compound  theory  closest C(ads)–Ir(surf) contact [Å]  closest N(ads)–Ir(surf) contact [Å]  C–C bond length in the adsorbate [Å]  C-N bond length of the adsorbed species [Å]
CCN adsorbate on Ir(211)  rev-vdW-DF2  2.02  2.07  1.37  1.21